DFT results

We ran r²SCAN on Sc2Se2Te [Immm] (under biaxial strain of +1.5% in the (100) plane) and found that its computed VBM–CBM gap is 1.00 eV.

We ran r²SCAN on As3BiGa4 [P-43m] and found that its bulk modulus B is 61 GPa.

We ran PBEsol on B2NP [P-4m2] and found that its computed minimum direct band gap is 0.281 eV.

We ran PET-OMAD-S (machine-learned potential) on Ba2GaO6Sb [Fm-3m] and found that its modulus of rigidity (Hill average) is 87.66 GPa, its E_Hill is 219.0 GPa, its elastic stiffness constant C11 is 228.5 GPa, its elastic stiffness constant C12 is 104.0 GPa, its elastic stiffness constant C44 is 110.3 GPa and its Poisson's ratio (Voigt–Reuss–Hill average) is 0.249.